DFT results

HISS run on regular Si-Si bond with an added N atom near the SiO2/Si(001) interface, 0.2 Å into the a-SiO2 from interface 2 (remark: one site in one model; the defect moves or rebonds away from this site; the same calculation in HSE06 missed its lab check) finished: transition level above valence band of Si (+1/0) = 0.90 eV
TASK run on V_O defect in the interface region of HfSiO4 on Si(001), interface 1 (upper Si(001) against HfSiO4) + 0.4 Å into a-HfSiO4 (remark: one site in one model; one charge is only metastable; the same calculation in HSE06 missed its lab check) finished: transition level above valence band of Si (+1/0) = -0.40 eV